With HSE06 on r2SCAN geometries, we obtain for a Ga atom (bonded to 4 O; to 5 O without the defect; 3.47 Å from the defect) at an O vacancy (charge +2; the missing O was bonded to 3 Ga; nearest metals Ga at 1.9 Å, Ga at 1.9 Å, Ga at 2.0 Å, Ga at 3.1 Å and Ga at 3.2 Å) in amorphous Ga2O3 (remark: such values missed their lab check; a learned potential made the glass) a quadrupole coupling C_Q of ⁷¹Ga of 27.2 MHz.
With r2SCAN with HSE06 band edges, we obtain for a Pd interstitial (Pd_i) in HfZrO4 (hafnium zirconium oxide) (P-1, triclinic) (ordered alloy, at the chemical-potential limit that minimizes the defect formation energy, μ_Pd = 0 eV referenced to the element) (remark: a lower state may be missing; not checked against measurements) a formation energy with Fermi level at valence band top (charge +2) of -1.93 eV, a formation energy with Fermi level at valence band top (charge +1) of 1.06 eV, a formation energy with Fermi level at valence band top (charge 0) of 4.08 eV, a formation energy with Fermi level at valence band top (charge -1) of 9.03 eV, a formation energy with Fermi level at valence band top (charge -2) of 13.52 eV and a formation energy with Fermi level at valence band top (charge -3) of 18.89 eV.
With binary-encounter-Bethe (BEB) theory on G0W0 levels//ωB97X-D3(BJ), we obtain for gaseous In(NHMe)3 (name: tris(methylamido)indium) (remark: this method missed its lab check) a peak total electron-impact ionization cross section of 22.2 Å².
With r2SCAN, we obtain for Ge (Fd-3m) substitutionally doped with 1.4×10²¹ cm⁻³ Se (3.12 at.%) (neutral dopants in a periodic supercell, undoped r2SCAN lattice parameters) a mean linear lattice strain if the cell were freed of 0.531 % and a linear lattice strain per dopant density of 3.88 Å³.
With harmonic transition-state theory on optB88-vdW//rev-vdW-DF2, we obtain for the reaction Ni(CH2CHCH2)(Cp)* → Ni(Cp)* + CH2CHCH2* on Ni-terminated δ-Ni2Si(100) (axes b < a < c) precovered with 7.6 H per nm² (1.05 nm² cell) (remark: the same calculation in rev-vdW-DF2 missed its lab check on clean surfaces' barriers; the layer rearranges into a higher form than its reference, and a lower one may exist; an adsorbate's ring lies on the surface, and has nearly left its metal; close to its periodic image, so may depend on the cell's size; a lower path may have been missed; only an estimate, as no saddle converged; may be too fast, as any rise to the separated fragments isn't counted) a log10 of the forward rate constant in s⁻¹ (200 °C) of 10.4, a log10 of the forward rate constant in s⁻¹ (300 °C) of 11.0 and a log10 of the forward rate constant in s⁻¹ (400 °C) of 11.5.
Calculations on an N atom (bonded to 2 H and N, and to Hf of the surface; donating an H bond to O) of intact adsorbed N2H4 on hydroxylated monoclinic HfO2(001), with 7.6 bridging OH per nm² (coverage 0.95 per nm²) with r2SCAN+rVV10 yield a shortest bond length N-H of 1.02 Å, a longest bond length N-H of 1.03 Å, a bond length N-N of 1.44 Å, a bond length N-Hf (to the surface) of 2.45 Å, a hydrogen-bond length from H to its acceptor (donated to O) of 1.81 Å and a height above the adsorbate-free surface's top heavy atom of 0.7 Å.
With HSE06, we obtain for an O vacancy near the interface of ZrO2/SiO2 on Si(001) (2.3 Å into the amorphous SiO2 from interface 3, the second interface of SiO2 with ZrO2, at a site bonded to 2 Si) (remark: one site in one model; one charge is only metastable; not converged with the cell's size; this method missed its lab check) a transition level above valence band of Si (+1/0) of -0.95 eV, a transition level below conduction band of Si (+1/0) of 2.07 eV, a transition level above valence band of amorphous ZrO2 (+1/0) of 2.35 eV, a transition level below conduction band of amorphous ZrO2 (+1/0) of 2.71 eV, a transition level above valence band of amorphous SiO2 (+1/0) of 2.87 eV and a transition level below conduction band of amorphous SiO2 (+1/0) of 4.60 eV.
With harmonic transition-state theory on optB88-vdW//rev-vdW-DF2, we obtain for the reaction CH3* + O* → CH2* + OH* on Ir(100) (remark: the same calculation in rev-vdW-DF2 missed its lab check on barriers) a log10 of the backward rate constant in s⁻¹ (300 °C, per site at unit coverages) of 3.4.
With ωB97M-V/C-PCM//B3LYP-D4, we obtain for the reaction of H3O⁺(aq) with the SiO2 model cluster Si(OH)3-OSi(OSiH3)3 that hydrolyzes the Si–O bond (3 additional explicit water molecules, 1 M etchant, associative mechanism) (remark: this method missed its lab check; the change with temperature is unreliable; probably too high, as the hydronium must stay beside the bond) a log10 of the Eyring rate per bond in s⁻¹ (80 °C, 1 mol/L of etchant) of -2.1 and a log10 of the Eyring rate per bond in s⁻¹ (160 °C, 1 mol/L of etchant) of -1.4.
With r2SCAN, we obtain for a Zn atom (bonded to 4 O; 2.95 Å from the defect) at an O vacancy holding two H (charge 0; as two H on metals; the missing O was bonded to 3 In and 1 Zn; nearest metals In at 1.7 Å, Zn at 2.3 Å, In at 2.4 Å, In at 2.7 Å and In at 3.6 Å) in amorphous In-Zn-O with In:Zn = 1:3 (remark: not checked against measurements; a learned potential made the glass; with the core hole its sign may differ) an initial-state Zn 1s binding-energy shift (relative to its element's mean in the defect-free film) of -0.09 eV and an initial-state Zn 1s binding-energy shift (relative to the same atom without the defect) of 0.05 eV.
With PBEsol (partly with r2SCAN force constants) + T-matrix and Boltzmann transport, we obtain for Ni incorporated on the In sublattice (Ni_In) in InP (indium phosphide) (charge state -1, 2 unpaired electrons, free-carrier scattering neglected, defect concentration 1 × 10²⁰ cm⁻³) (remark: the same calculation in r2SCAN missed its lab check on dopants that give free carriers; the defect's scattering is probably a little low; leaves out scattering by the defect's spin or reorientation; from a small supercell, whose images affect the defect strongly; sensitive to a small gap between the defect's levels) a lattice thermal conductivity at 300 K (with only the defect's force-constant change) of 13.7 W/(m K).
With HSE06 on r2SCAN geometries, we obtain for an O atom (bonded to 2 In and 1 Ga; 2.79 Å from the defect) at interstitial H (charge -1; as H on metal; nearest metals Ga at 1.6 Å, In at 2.4 Å, In at 3.1 Å, In at 3.3 Å and Ga at 3.6 Å) in amorphous In-Ga oxide (In:Ga = 3:1) (remark: such values missed their lab check; a learned potential made the glass; usually not the lowest form at this charge; includes a lasting rearrangement of the glass) a quadrupole coupling C_Q of ¹⁷O of 5.91 MHz.
With ωB97M-V//r2SCAN+rVV10, we obtain for RuCp2 adsorbed on amorphous Ta2O5 with 4.7 OH per nm² (non-dissociative adsorption, θ = 0.79 nm⁻²) (remark: not checked against measurements; one small patch, and a learned potential made the glass; the surface is metastable, as it has a lower form) an adsorption energy (negative if bound) of -1.18 eV.
With r2SCAN ΔSCF on HSE06 geometries, we obtain for a Si atom (bonded to 3 Si at 2.34 to 2.40 Å and 1 As at 2.39 Å; bonded to the added As; 1.9 Å into the Si from the interface) at a Si dangling bond (backed by three Si, a model of the Pb1 centre) with As in place of the Si (charge 0; 0.5 Å into the Si from the interface) in a stack of SiO2-covered Si(001) (remark: atoms' shifts narrowly missed their lab check; one small model of the interface; the frozen core made Si's shifts 12% too large in test molecules) a core-level Si 2p binding-energy shift (relative to the same atom without the defect) of 0.27 eV.
With r2SCAN ΔSCF, we obtain for a defect pair of Ga incorporated on the Si sublattice and a vacancy on the C sublattice (Ga_Si–V_C) in 4H-SiC (P63mc, hexagonal) (4H polytype, charge -1, on the C site with 4 Si at 1.89 Å and the Si site with 4 C at 1.89 to 1.90 Å, atom: Si with 3 C at 1.88 to 1.97 Å, 1.9 Å from the defect) (remark: such values missed their lab check; the frozen core may make Si's shifts 10 to 20% too large) a core-level Si 2p binding-energy shift (relative to the same site in the perfect crystal) of -1.28 eV, a core-level Si 2p binding-energy shift (relative to the mean over Si's sites in the perfect crystal) of -1.26 eV, an initial-state part of the Si 2p shift (relative to the same site in the perfect crystal) of -0.66 eV and a final-state (screening) part of the Si 2p shift (relative to the same site in the perfect crystal) of -0.62 eV.
With HSE06 + transition-state theory with r2SCAN prefactors, we obtain for interstitial H in amorphous In-Ga-Zn oxide (In:Ga:Zn = 1:2:1) (171-atom sample no. 5) (remark: a learned potential made the glass; the activation energy is too high, to judge by measurements; the highest saddle's energy is only estimated) a log10 of the defect's diffusivity in cm²/s (at 100 °C, Fermi level at the conduction band minimum, with trapping at charge -1) of -16.0, a log10 of the defect's diffusivity in cm²/s (at 200 °C, Fermi level at the conduction band minimum, with trapping at charge -1) of -12.9, a log10 of the defect's diffusivity in cm²/s (at 300 °C, Fermi level at the conduction band minimum, with trapping at charge -1) of -10.9 and a log10 of the defect's diffusivity in cm²/s (at 400 °C, Fermi level at the conduction band minimum, with trapping at charge -1) of -9.6.
Calculations on the recoil ejection of CH from the surface of diamond(100)-(2×1), with one H on each dimer atom (CH with 3 C-C bonds to the surface given a translational kick straight out along the normal, its C starting 1.01 Å under the highest atom, in a 1.01 nm² cell at 0 K) with HSE06 on r2SCAN geometries (remark: the same calculation in r2SCAN missed its lab check on differences between elements' cohesive energies) yield a frozen-atom removal energy (to take neutral CH far away with every atom frozen) of 12.15 eV.
With RPBE on r2SCAN+rVV10 geometries, we obtain for a shorted capacitor of polar (Pca21) Hf0.5Zr0.5O2 (001) on Ti-ended TiN(111) and under Ta(110) (8 cation planes thick, ordered alloy, rock-salt TiN and bcc Ta strained to fit the film, abrupt single-domain model, polarization counted from cubic fluorite, polarized toward the top interface) (remark: not checked against measurements) an out-of-plane electric field in the film (negative if it opposes the polarization) of 3.7 MV/cm.
With BEEF-vdW on rev-vdW-DF2 geometries, we obtain for an ordered monolayer of C6H6O (R-OH → RO* + ½ H2, R = phenyl) on W(110) (clean surface) (Γ = 4.04 molecules nm⁻², 2/cell) (remark: this kind of calculation missed its lab check; such changes were mostly too negative; a ring has leant over, and binds through its carbons) a change in work function on coating of -1.08 eV.
Calculations on a Ga atom (bonded to 4 O; 3.08 Å from the defect) at an O vacancy holding two H (charge 0; as two H on metals; the missing O was bonded to 2 Ga and 2 Zn; nearest metals Zn at 1.9 Å, Ga at 2.0 Å, Ga at 2.1 Å, Zn at 2.4 Å and Zn at 3.4 Å) in amorphous In-Ga-Zn oxide (In:Ga:Zn = 1:3:2) with LAK on r2SCAN geometries (remark: such values missed their lab check; a learned potential made the glass) yield a quadrupole coupling C_Q of ⁷¹Ga of 14.3 MHz.
With r2SCAN-D4//ωB97X-D3(BJ), we obtain for the formation of GeH3SiH2Cl from GeH4 and SiHCl via gas-phase insertion a reaction enthalpy at 298 K of -216.1 kJ/mol.
With r2SCAN on r2SCAN+rVV10 geometries, we obtain for a Zn atom (in C2H5Zn; bonded to C, and to O of the surface) of the adsorbed product of the step ZnEt2 → ZnEt* + Et* on bare wurtzite ZnO(10-10) surface (adsorption density 0.75 nm⁻²) (remark: the product may have lower forms) a Bader charge of Zn (ground state) of 0.95 e, a Bader charge of Zn (with the core hole, counting its charge) of 1.47 e and an adsorbate's gain of Bader electrons with the core hole (which overstates the charge transfer) of 0.23.
With ωB97M-V//r2SCAN+rVV10, we obtain for the ligand transfer F* + TiCl4 → Cl* + TiFCl3, which hands Cl to a top Sc atom (originally bonded to 5 F) on ScF3(100) at its fivefold site (1.62 nm² cell) (remark: not checked against measurements) an energy of the most strongly bound state found (relative to the separated reactants) of -2.05 eV and a reaction energy (from the most strongly bound state found to the separated products) of 1.80 eV.
Calculations on the reaction Ru(dmbd)(CO)3* → Ru(dmbd)(CO)2* + CO* on Ru(0001) precovered with 3.8 CO per nm² (1.59 nm² cell, dmbd: 2,3-dimethylbutadiene) with rev-vdW-DF2 (remark: this method missed its lab check on clean surfaces' barriers; a ligand is bound by another atom than usual; an adsorbed state may be short-lived) yield an activation barrier from the adsorbed reactant of 0.33 eV.
Calculations on a C atom (in C2H6N; bonded to 3 H and N; one of 2 alike) of the adsorbed product of the step Ti(NMe2)4 → Ti(NMe2)3* + NMe2* on bare Si(100) in the p(2×2) buckled-dimer reconstruction (adsorption density 0.85 nm⁻²) with HSE06 ΔSCF on r2SCAN+rVV10 geometries (remark: not checked against measurements; the product may have lower forms) yield a core-level C 1s binding-energy shift (relative to C bonded to 3 H and N in gaseous Ti(NMe2)4, a mean over 8 such atoms) of -0.33 eV.
Calculations on Nb on W's site next to interstitial H in 2H-WS2 (P63/mmc) (2H polytype, at the measured lattice, charge 0, C2v symmetry) with RPBE yield a mean distance from H to 2 W neighbours (for the defect's H) of 1.839 Å.
Calculations on As_Ga near the HfO2/GaAs(110) interface (GaAs side of interface 2, 7.1 Å in, lower GaAs (110) face against HfO2, 4 As first neighbours) with HISS (remark: one site in one model; the same calculation in HSE06 missed its lab check) yield an effective correlation energy U (charge +1) of 0.40 eV, an effective correlation energy U (charge 0) of 0.82 eV and an effective correlation energy U (charge -1) of -0.21 eV.
With RPBE on r2SCAN geometries, we obtain for one impact of a neutral 15 eV Ar atom on pristine (100) facet of MgO (incident along the normal, aimed at a point 0.1 Å from the highest Mg atom, on a line that passes 0.10 Å from Mg at the top and 0.09 Å from O 2.1 Å below the top, slab at 0 K, at the moment of the greatest force on the projectile) (remark: not checked against measurements; one trajectory, not a mean) a potential energy (relative to the slab at rest and the projectile far away) of 8.07 eV.
With TASK on r2SCAN+rVV10 geometries, we obtain for R3m γ-InSe with 3.12% P_Se (P concentration 5.3×10²⁰ cm⁻³) (no SOC, bulk layered, periodic neutral dopants at the undoped r2SCAN+rVV10 lattice constants, 3m site beside 3 In, lower half of the layer in z) (remark: the same calculation in HSE06 missed its lab check; another form is close in energy, and other methods may prefer it) a rise of the absorption edge of 0.481 eV, an optical effective mass of the holes of 0.591 m_e and a unscreened plasma energy of 1.11 eV.
Calculations on N on O's site in hexagonal La2O3 (P-3m1) (charge +4, at a 4-fold site of O, C1 but nearly Cs symmetry, local vibrational mode: the highest of 3) with r2SCAN yield a share of the mode's kinetic energy (on the defect's N) of 0.58, a share of the mode's kinetic energy (on an O 1.36 Å from the defect's N) of 0.26, a share of the mode's kinetic energy (on an O 1.37 Å from the defect's N) of 0.16 and an angle of the motion from the c axis (for the defect's N) of 22 degrees.
With ωB97M-V//ωB97X-D3(BJ), we obtain for the gas-phase dissociation RhCp(vtms)⁺ → RhCp + SiMe3(vinyl)⁺ (vtms: vinyltrimethylsilane) (remark: not checked against measurements) a dissociation energy at 0 K of 4.93 eV.
With r2SCAN, we obtain for an O atom (bonded to 2 Ga and 1 Zn; 3.73 Å from the defect) at interstitial H (charge -1; as H on metal; nearest metals Zn at 1.6 Å, Zn at 1.7 Å, Zn at 2.8 Å, Zn at 2.8 Å and Ga at 2.9 Å) in In-Ga-Zn oxide (amorphous, 1:3:6 metal atomic ratio) (remark: such values missed their lab check; a learned potential made the glass; usually not the lowest form at this charge; includes a lasting rearrangement of the glass) a quadrupole coupling C_Q of ¹⁷O of 6.01 MHz and a field-gradient asymmetry η of 0.26.